Task: estimate the DFT (LDA) result for CO₂ (Pbcn) (remark: doubtful: it includes the strain energy of another functional's geometry).
Answer: energy relative to the P42/mnm phase 8.41 meV per atom